Calculated properties

| formula | symmetry | functional | result | experimental value |
|---|---|---|---|---|
| Mg₂Cu₃O₅ | #160 | DFT-PBE | ρ_calc 4.471 g/cm^3; average nearest-neighbour interatomic distance 1.965 Å; cell length a 3.236 Å; c-axis length 39.23 Å; average of the 4 shortest interatomic distances from the Cu site 1.972 Å | - |
| AlGa₂P₂As | #119 | DFT-PBEsol | ρ_calc 3.986 g/cm^3; average nearest-neighbour interatomic distance 2.382 Å; cell length a 3.909 Å; c-axis length 16.54 Å; average of the 4 shortest interatomic distances from the Ga site 2.401 Å | - |
| calcite-type scandium orthoborate | - | DFT-PBE | ρ_calc 3.347 g/cm^3; average nearest-neighbour interatomic distance 1.540 Å; cell length a 4.801 Å; c-axis length 15.47 Å; average of the 6 shortest interatomic distances from the Sc site 2.147 Å | density = 3.45 g/cm³ (calcite type), a = 4.759, c = 15.321 Å (calcite type) |
| GaAl₂N₃ | #156 | DFT-PBE | ρ_calc 4.162 g/cm^3; average nearest-neighbour interatomic distance 1.912 Å; cell length a 3.147 Å; c-axis length 7.710 Å; average of the 4 shortest interatomic distances from the N site 1.927 Å | - |